Calculated properties

crystal, symmetry, system, functional, remark, result
Ir₅Ru(110), "P4/mmm, #123", film thickness 5.7 Å, mBEEF, doubtful, electronic DOS in a window of about ±0.2 eV centered on the Fermi energy 1.232 states/eV per atom
MgZrF6, Fm-3m, "V substituting for Zr, 1 in 4", PBEsol+SOC, -, total spin magnetic moment of the cell 1 μ_B; maximum site-projected spin moment 0.957 μ_B; largest absolute orbital contribution to an atom's magnetic moment 0.499 μ_B
Zr6NO, R-3, "neutral O vacancy, 32-atom cell, from the pure elements", BLYP, doubtful: it includes the strain energy of another functional's geometry, energy of formation 5.76 eV
AlNbZrC(112̄0), "P6̄m2, #187", film thickness 6.3 Å, SOGGA, -, electronic DOS in a window of about ±0.2 eV centered on the Fermi energy 0.651 states/eV per atom
hexagonal LaH₃O₃, -, -, HSE06 hybrid DFT, -, average volume per atom 10.3 Å³ per atom
Ni₃La₄O₈, "Fmmm, #69", "chlorine-on-oxygen substitution (Cl_O) (site 1 of 3), 1 out of 16", HSE06 hybrid DFT, -, electronic DOS in a window of about ±0.4 eV centered on the Fermi energy 0.038 states/eV per atom; spin polarization near E_F 93.54 %; maximum site-projected spin moment 0.901 μ_B
InCuRhZr(110), "F4̄3m, #216", film thickness 11.3 Å, PET-OMAD-S (machine-learned potential), -, surface energy 1.49 J/m2
YScGe2, Pmc21, -, HSE06 hybrid DFT, -, calculated band gap 0.00 eV
AuYMg₂(100), "Cmcm, #63", film thickness 10.9 Å, r2SCAN meta-GGA, -, mean nearest-neighbour (NN) spacing 2.791 Å; z_max − z_min of the slab's atomic positions 8.726 Å; smallest interatomic separation 2.724 Å
La2MnNiO6, P21/c, "(010) surface, 10.8 Å film", r2SCAN meta-GGA, -, surface energy 1.43 J/m2
Ni₂CoMo(001), "Cmcm, #63", film thickness 6.2 Å, DFT (PBEsol), -, work function φ 5.16 eV
Ag₂RuSOF₄, "Cm, #8", -, SCAN+rVV10, -, average volume per atom 14.2 Å³ per atom
Mo₂SeTe₃, "Cm, #8", "2D slab, 1 layer thick", rVV10, doubtful, valence band maximum below the vacuum level 5.23 eV
BaSeS, Cmcm, -, HSE06+D3, -, average volume per atom 30.5 Å³ per atom
Au₃SbBi₂(100), "Cmcm, #63", film thickness 20.4 Å, HSE06 hybrid DFT, -, calculated band gap 0.00 eV
Pb₂STe(001), "C2/m, #12", film thickness 14.3 Å, HSE06 hybrid DFT, -, calculated minimum direct band gap 0.966 eV